Simulation summary

vaterite calcium carbonate in C2/c, monoclinic; DFT (r2SCAN); formation energy -2.43 eV per atom; vs measured: CaCO3 (trigonal, R-3c): formation enthalpy = -1207 kJ/mol
Sc11Ir4Ga9 in Cmmm; DFT (r2SCAN); plasma frequency 2.69 eV; rms Fermi velocity 3.36 ×10⁵ m/s; resistivity times mean free path 27.2 ×10⁻¹⁶ Ω m²; lowest plasma frequency 1.62 eV; highest plasma frequency 3.77 eV; resistivity times mean free path along best axis 16.1 ×10⁻¹⁶ Ω m²